crystal & symmetry & case & theory & atomic volume [Å³/atom] \\
\hline
Ag5 Al1 Pd1 & P1, triclinic & at 12 GPa & EAM (force field) & 15.2 \\
RhAlCu2 & Pmm2 & -1% biaxial strain in the (001) plane & r2SCAN & 12.7 \\
Ba1 Bi1 Ca1 & P4/nmm, tetragonal & - & PET-MAD-S 1.6 (machine-learned potential) & 38.5 \\
B2 Br5 Cl1 & Pm, monoclinic & at 2 GPa & HSE06+D3 & 26.7 \\